Computed values

Si–Cl cleavage through HF-assisted water attack on SiCl₃-Cl in aqueous solution, associative pathway, 3 additional explicit waters, etchant concentration 1 mol/L / DLPNO-CCSD(T)/CBS//B3LYP-D4 plus ωB97M-V/SMD solvation (remark: this method missed its lab check) / Gibbs free energy change for forming the third intermediate (adduct) from the isolated reactants at 25 °C 30.9 kJ mol⁻¹ / ΔG‡ of TS4 (Si–Cl bond scission) measured from the separated reactants at 25 °C 38.4 kJ mol⁻¹ / free energy of the product complex with respect to the isolated reactants at 25 °C -13.6 kJ mol⁻¹
aqueous cleavage of the Si-Cl bond of Si(SiH3)3-Cl (a cluster model of silicon after a halogen's etch) by water (helped by F⁻), direct mechanism with no adduct intermediate, 3 additional explicit waters, etchant concentration 1 mol/L / r2SCAN-D4/SMD//B3LYP-D4 (remark: this method missed its lab check) / free energy of the pre-reaction complex with respect to the isolated reactants at 25 °C 27.9 kJ mol⁻¹ / free energy of the product complex with respect to the isolated reactants at 25 °C -22.8 kJ mol⁻¹
rhombohedral lanthanum aluminate, V_O-V_O associate, lowest-energy configuration for each charge state / HSE (remark: rough, as the host's stress is far from linear; a doubtful electronic state; its two charges lie on unlike sites or axes; not checked against measurements) / pressure coefficient of ε(+2/+1) − EV -7 meV/GPa / pressure coefficient of the energy separation from the (+2/+1) level up to the CBM -2 meV/GPa
isolated Fe⁰–Bi⁰ atom pair, spin-polarized (unrestricted), lowest state found / scalar-relativistic r2SCAN / net number of unpaired spins at a separation of 0.35 Å 3 / net number of unpaired spins at a separation of 0.4 Å 3 / net number of unpaired spins at a separation of 0.45 Å 1 / net number of unpaired spins at a separation of 0.5 Å 1 / net number of unpaired spins at a separation of 0.6 Å 1 / net number of unpaired spins at a separation of 0.7 Å 3
a-Al₂O₃ (7.2 OH/nm²), reaction CoCp(CO)2 → Co(C5H5)(CO)* + CO (CoCp(CO)2 = dicarbonyl(cyclopentadienyl)cobalt), 1.11 nm² surface unit cell / ωB97M-V//r2SCAN+rVV10 (remark: r2SCAN+rVV10 missed its lab check on barriers; its electronic state is in doubt; one patch of a glass that a learned potential made; the slab has a lower form) / energy of the transition state with respect to the separated reactants 0.40 eV
organosilicate glass (SiCOH) with two methyl groups to three Si (modelled as Si27C18O45H54), reaction Si-O + NH3 → Si-NH2 + H-O of one molecule with one Si-O bond, at one 1.63 Å bond picked as typical, with the attacked Si bonded to 3 O and 1 C, and the leaving O to 2 Si at an angle of 148° to the bond / transition-state theory on r2SCAN+rVV10 (remark: not checked against measurements; the glass is a bond-switching model; rough, as the saddle's unstable mode wasn't resolved; no tunnelling or back reaction) / log10(A/s⁻¹) at 25 °C (ZPE term included in A) 11.8 / log10 rate coefficient (s⁻¹, molecule already at the bond, 400 °C) -2.8 / base-10 logarithm of the per-bond reaction rate in s⁻¹ under equilibrium with the gas phase (p = 1 bar, T = 400 °C) -8.1 / log10(A/s⁻¹) at 400 °C (ZPE term included in A) 11.5 / log10 rate coefficient (s⁻¹, molecule already at the bond, 900 °C) 3.1 / base-10 logarithm of the per-bond reaction rate in s⁻¹ under equilibrium with the gas phase (p = 1 bar, T = 900 °C) -2.4
reaction Si(CH3)(N(C(CH3)(NCH(CH3)2))(CH(CH3)2))* → SiN(C(CH3)(NCH(CH3)2))(CH(CH3)2)* + CH3* on Cu(111) / harmonic transition-state theory on rev-vdW-DF2 (remark: this method missed its lab check on barriers) / log10(kf/s⁻¹) at 200 °C -0.5 / log10(kf/s⁻¹) at 300 °C 1.8 / log10(kf/s⁻¹) at 400 °C 3.4 / log10 of the reverse rate constant in s⁻¹ at 300 °C, per site at unit coverages 7.7
isolated N⁰–Cs⁰ atom pair, lowest electronic state identified / scalar-relativistic r2SCAN / relative energy E_rel of the second-lowest vs. the lowest electronic configuration found at 0.3 Å 0.93 eV / relative energy E_rel of the second-lowest vs. the lowest electronic configuration found at 0.6 Å 0.17 eV / relative energy E_rel of the second-lowest vs. the lowest electronic configuration found at 0.7 Å 0.92 eV / relative energy E_rel of the second-lowest vs. the lowest electronic configuration found at 1.8 Å 0.58 eV / relative energy E_rel of the second-lowest vs. the lowest electronic configuration found at 2 Å 0.51 eV / relative energy E_rel of the second-lowest vs. the lowest electronic configuration found at 2.2 Å 0.68 eV
rutile SnO2 (P42/mnm), C on Sn's site, neutral, C relaxed off the site, like an interstitial beside a vacancy, 1e20 defects/cm³, 300 K, relaxation-time approximation / HSE06 (partly with r2SCAN force constants) + T-matrix and Boltzmann transport (remark: the same calculation in r2SCAN missed its lab check) / vibrational frequency below which modes carry 50% of the phonon heat flux 2.2 THz / cutoff phonon mean free path for 50% accumulation of κ_lat 53 nm
amorphous Si₃N₄ surface with 4.3 NH₂ nm⁻² and 4.3 NH nm⁻², dimethylbis(methylcyclopentadienyl)hafnium adsorbed on a full inhibitor layer of acetylacetone (enol) (bound by Hacac + NH2* → C5H7O2* + NH3; 3.4 per nm²), less one molecule per cell,, 1.16 nm² surface unit cell, gas-phase pressure of 10 Pa / transition-state theory on ωB97M-V//r2SCAN+rVV10 (remark: not checked against measurements; one patch of a glass that a learned potential made; the slab has a lower form; with estimated vibrations) / log10 of the equilibrium fractional coverage by the intact molecule at 250 °C, ignoring reactions -5.3
a-In-Ga-O (cation ratio In:Ga = 1:1), O atom (neighbours Ga at 1.79 Å (which has 4 O), Ga at 1.89 Å (3 O), Ga at 2.00 Å (5 O); 2.77 Å from the defect) at an O vacancy holding one H (charge +1; as H on metal; the missing O was bonded to 2 In and 2 Ga; nearest metals In at 2.2 Å, Ga at 2.4 Å, Ga at 2.4 Å, In at 2.8 Å and Ga at 3.4 Å) / LAK ΔSCF on r2SCAN geometries (remark: not checked against measurements; a learned potential made the glass; without the cell's charged background, about 0.2 eV higher per unit of positive charge) / O 1s core-level shift (CLS) from the mean O binding energy in the pristine film 0.50 eV
monoclinic hafnium oxide, Cuᵢ-Si_Hf associate, lowest-energy configuration for each charge state / r²SCAN (remark: not checked against measurements) / lowest principal value of the defect elastic dipole, q = +3, Fermi energy at the valence-band maximum (expansion positive) -9.9 eV / second-largest principal value of the elastic dipole tensor Pij at q = +3 with the Fermi level at the valence band edge (positive sign for expansion) 6.0 eV / P1 in the +3 charge state for EF = Ev (elastic dipole principal values ordered P1 ≥ P2 ≥ P3, positive for dilatation of the crystal) 12.2 eV
the reaction SiHCl* → SiCl* + H* on Si-terminated TiSi(210) (axes b < c < a) / optB88-vdW//rev-vdW-DF2 (remark: not checked against measurements) / ΔrE for separately adsorbed species 0.20 eV
the gas-phase dissociation MoO(NMe2)⁺ → MoO + NMe2⁺ / ωB97M-V//ωB97X-D3(BJ) (remark: not checked against measurements; a ground state's spin is unsure; the ion is taken intact, though it has a lower isomer) / D(0 K) 5.27 eV
amorphous In-Ga-Zn oxide (In:Ga:Zn = 2:1:2), O atom (bonded to 1 In, 1 Ga and 1 Zn at 1.88 to 2.09 Å), defect-free, quenched sample 1 / r²SCAN (remark: such values missed their lab check; a learned potential made the glass) / C_Q(¹⁷O) 4.30 MHz / asymmetry parameter η of the electric field gradient tensor 0.59
ion-pair production in the gas phase (e + TaCl₅(AsH₃) → TaCl₄(AsH₃)⁺ + Cl⁻ + e) / ωB97M-V//ωB97X-D3(BJ) (remark: not checked against measurements) / thermodynamic threshold (T = 0 K) 6.92 eV
bare Co(0001) vs. methylated amorphous SiO₂ standing in for SiOCH, σ(Si-CH₃) = 2.8 nm⁻², σ(OH) = 1.4 nm⁻², initial uptake of bis(ethylcyclopentadienyl)ruthenium after the inhibitor butanal (100 Pa; a layer with a one-molecule gap in each cell wherever it stays), precursor gas at 10 Pa / transition-state theory on rev-vdW-DF2//r2SCAN+rVV10 (no better than guessing on published processes) (remark: this method missed its lab check on sticking probabilities; first steps on ideal surfaces, not a film's selectivity; one patch of a glass that a learned potential made; the limits are for a further step that takes 1 s or no time; the slab may have a lower form; this approach missed its lab check on selectivity; uptake on Co(0001) is rough; uptake on SiOCH may be too high) / lower bound on log10 of the ratio of uptake rates, Co(0001) to SiOCH, at 150 °C 0.2 / upper estimate of log10 of the uptake rate on Co(0001) relative to SiOCH at 150 °C 3.1
Rh(CH₂CHCHCH)(ads) → Rh(ads) + CH₂CHCHCH(ads) on Rh(111) / r2SCAN+rVV10//rev-vdW-DF2 (remark: the same calculation in rev-vdW-DF2 missed its lab check; the slab's lower magnetic state isn't used) / activation barrier relative to the adsorbed reactant 0.53 eV
short-circuited Ta(110)/wurtzite Al₀.₆₇Sc₀.₃₃N(0001)/Ta(110) capacitor, 8 cation planes thick, ordered alloy with zigzag chains of the rarer cation, bcc Ta strained to fit the film, single domain / PBEsol with a finer k-mesh on r2SCAN+rVV10 geometries (remark: the same calculation in r2SCAN+rVV10 missed its lab check; the electrode is strained by up to 5.2%; an interface reacted; includes any change in the interface's bonding) / ΔΦB for electrons (P away from electrode − P toward electrode) -0.07 eV
NiAl (Pm-3m), free-standing 3.04 nm thick (110) film, 15 atomic layers, with 8.6 O atoms/nm² adsorbed in an ordered layer on the top face, 300 K, current along [001] / RPBE on rescaled r2SCAN geometries (remark: not checked against measurements) / Sharvin conductance per unit width 31.6 G₀/nm / area-specific ballistic conductance G_bal/A 0.793 ×10¹⁵ S/m² / bulk-normalized ballistic conductance per area 0.821 / conductivity normalised by its bulk value at the same constant τ 0.652 / ballistic conductance relative to the clean film along the same crystal direction 0.856
a-SiO₂ (4.1 OH/nm²), reaction O-H* + RuO4 → O-RuO3(OH)* at a full inhibitor layer of 1,3-dimethylimidazol-2-ylidene (bound by IMe + H* → C5H9N2*; 0.7 per nm²), 1.45 nm² surface unit cell, gas-phase pressure of 10 Pa / transition-state theory on HSE06-D3(BJ)//r2SCAN+rVV10 (remark: not checked against measurements; one patch of a glass that a learned potential made; the slab has a lower form; with estimated vibrations) / base-10 logarithm of the unimolecular rate constant from the adsorbed state in s⁻¹ at 250 °C -1.9
bare Cu(111) vs. methylated amorphous SiO₂ standing in for SiOCH, σ(Si-CH₃) = 2.8 nm⁻², σ(OH) = 1.4 nm⁻², initial uptake of RuO4 after the inhibitor benzenethiol (100 Pa; a layer with a one-molecule gap in each cell wherever it stays), precursor gas at 10 Pa / transition-state theory on r2SCAN+rVV10 (no better than guessing on published processes) (remark: this method missed its lab check on sticking probabilities; first steps on ideal surfaces, not a film's selectivity; one patch of a glass that a learned potential made; the slab may have a lower form; this approach missed its lab check on selectivity; uptake on Cu(111) is rough; uptake on SiOCH may be too low) / log10 of the uptake selectivity for Cu(111) over SiOCH (ratio of rates) at 150 °C 11.2 / log10 of the uptake selectivity for Cu(111) over SiOCH (ratio of rates) at 250 °C 9.1 / log10 of the uptake selectivity for Cu(111) over SiOCH (ratio of rates) at 350 °C 7.8
clean Co(0001), surface Co atom (bonded to 9 Co, and to O of the adsorbate; 0.1 Å above the adsorbate-free surface's top heavy atom; one of 5 alike) beside the adsorbed product of the step MoO2Cl2 → MoOCl2* + O*, at a coverage of 1.19/nm² / r2SCAN on r2SCAN+rVV10 geometries (remark: the product may have lower forms) / ground-state q_Bader(Co) 0.26 e / Bader charge of Co with the core hole (hole charge included) 0.10 e / ground-state μ_spin(Co) 1.88 μB / m_spin at the Co site (core hole present) 0.56 μB / range (max − min) of Co 2p3/2 shifts over like atoms in the initial-state approximation 0.22 eV
single CH₄ molecule on a free-standing h-BN monolayer with a pore formed by removing one six-membered ring and passivating each of the 6 edge atoms with one H / transition-state theory on HSE06-D3(BJ) on r2SCAN+rVV10 geometries (remark: not checked against measurements; rough, by a factor of ten or more; no tunnelling) / log10 k (through-sheet barrier-crossing rate k in s⁻¹ per opening, from gas at 1 bar, 25 °C) -31.6 / log10 k (through-sheet barrier-crossing rate k in s⁻¹ per opening, from gas at 1 bar, 400 °C) -11.2
Si in place of Hf paired with a vacancy of O at the 180° domain wall on (010) in polar orthorhombic (Pca21) Hf0.5Zr0.5O2, with the tetragonal pattern kept and the polar layers in register, cations ordered in planes that alternate along c, charge 0, defect at (0, 0, 0) and (0.25, -0.25, 0.25) of the non-polar parent's cell, 3-fold O site, one defect per 53 Å² of wall, wall moving with oxygen staying in its cation tetrahedron / r2SCAN+rVV10 (remark: not checked against measurements; the defect partly reverses its neighbours; the wall slides freely from some places; only estimated from the clean wall's barrier) / overall energy barrier for the domain wall to pass the defect, easier direction 1.246 eV / overall energy barrier for the domain wall to pass the defect, harder direction 1.335 eV
a 6-atom Au cluster on bare TiN(100), lowest heaped or upright form / r2SCAN+rVV10 / shortest Au-Au distance in the cluster 2.58 Å / d_min(Ti_surf) 2.58 Å / net Bader charge of the cluster -1.87 e / net Hirshfeld spin moment of the cluster 0.0 μB / energy to detach the cluster from the support with its shape held frozen (positive if bound) 8.32 eV
F–H bond scission of HF* to F* + H* over the Si termination of Mo₅Si₃(110) / RPBE//rev-vdW-DF2 (remark: not checked against measurements) / ΔrE for separately adsorbed species -1.30 eV
cleavage of fluorine from surface-bound PF₃, with PF₂ and F both staying adsorbed, on Mo₃Si(110) terminated by silicon / rev-vdW-DF2 / P-F bond length in the transition state (breaking bond) 2.01 Å / magnitude of the imaginary frequency at the transition state in the rigid-slab approximation 178 1/cm / q_Bader(ads) at the TS -0.68 e / ZPE(TS) − ZPE(reactant state) -0.04 eV
asymmetric 46.4° grain boundary (12 -11 5)/(16 -3 -5) (Σ29) in bcc Mo / r2SCAN + Landauer transport (remark: this method missed its lab check) / resistance-area product 0.968 fΩ m² / ⟨R⟩ for electrons impinging from the (12 -11 5) grain 53.1 % / ⟨R⟩ for electrons impinging from the (16 -3 -5) grain 54.5 % / Landauer conductance divided by cross-sectional area 0.5560 ×10¹⁵ S/m²
a-Si:H with 10 at.% H (H₁₂Si₁₀₈ model), reaction Si-Si + NH3 → Si-NH2 + H-Si of one molecule with one Si-Si bond, one typical bond, r = 2.37 Å, CN = 4 for the attacked Si and 4 for the leaving Si, all neighbors Si, leaving-atom angles to the bond 90°/96°/116° / transition-state theory on r2SCAN+rVV10 (remark: not checked against measurements; a learned potential made the glass; other bonds change too; some cells of the glass have a lower form; may be several orders of magnitude too high; the highest of 2 saddles; no tunnelling or back reaction) / base-10 logarithm of the per-bond reaction rate in s⁻¹ under equilibrium with the gas phase (p = 1 bar, T = 25 °C) -43.8
the gas-phase ligand exchange SiHCl3 + Al(CH3)3 → SiHCl2CH3 + Al(CH3)2Cl / PBE0-D3(BJ)//ωB97X-D3(BJ) (remark: not checked against measurements) / ΔH_rxn at 298 K -94.3 kJ mol⁻¹
(001)-oriented polar orthorhombic Hf₀.₅Zr₀.₅O₂ (space group Pca2_1) between short-circuited (110)-oriented molybdenum electrodes, 8 cation planes thick, ordered alloy, bcc Mo strained to fit the film, abrupt single-domain model, polarization counted from cubic fluorite, with 1/2 F added for each outermost cation at its top interface, polarized away from the top interface, at the interface that the polarization points toward / r2SCAN+rVV10 (remark: not checked against measurements) / d(outermost film cations–first electrode plane) 2.56 Å / rumpling of the electrode's first atomic plane 0.36 Å / net Bader charge on the half of the electrode adjacent to the interface 0.27 e/nm² / avg. Bader charge, outermost film O -1.26 e / furthest extent of the film's oxygen beyond its last cation layer towards the electrode 1.11 Å